DFT results

| formula | space group | system | method | result |
|---|---|---|---|---|
| MnPF | P-1 | at 300 K | r2SCAN meta-GGA | frequency below which heat is carried (50%) 51 cm-1; frequency below which heat is carried (90%) 125 cm-1 |
| Li₄SeO₅ | C2/c | negative charge carriers (e⁻) | r²SCAN + SOC | Seebeck coefficient at 300 K (doping 1e+18 per cm³) -458 μV/K; Seebeck coefficient at 300 K (doping 1e+19 per cm³) -264 μV/K; Seebeck coefficient at 300 K (doping 1e+20 per cm³) -100 μV/K; Seebeck coefficient at 300 K (doping 1e+21 per cm³) -26 μV/K |